r²SCAN run on WMnFeAl (F-43m) finished: formation energy = -0.10 eV/atom
PET-OMat-S+D3(BJ) (machine-learned potential) run on portlandite (CaH₂O₂), neutral Ca self-interstitial, 45-atom cell, from the pure elements finished: formation energy = -0.02 eV
r²SCAN run on hexagonal HCoOCl (P6₃mc, no. 186), Fe-on-Co substitution, 12.5% Fe finished: net spin moment of the cell = 25 μB, largest spin moment on one atom = 3.620 μB
HSE06 run on Pd3CuAu4 (Cmmm) finished: theoretical band gap = 0.00 eV